r²SCAN run on N14 Re7 Zr2 (C2221, #20) finished: magnetization M = 0.00 μ_B/atom
r²SCAN run on Fe28 Ga5 Te8 (P4/m, #83) finished: magnetization M = 1.88 μ_B/atom